Calculated properties

cobalt metal (Co) (P6₃/mmc), triangle-shaped islands containing 10 Co adatoms each on a (0001) terrace, unreconstructed, monolayer-high, unfaulted stacking, 6×6 supercell, one with A-type edges (square microfacets) and the other with B-type edges (triangular microfacets)
functional: r2SCAN+rVV10 on rescaled PBEsol geometries
remark: not checked against measurements; includes the corners and the periodic images
island energy difference ΔE (A-type minus B-type steps): 289 meV
energy of the A-step island relative to the B-step island, per interatomic spacing along the perimeter: 21.6 meV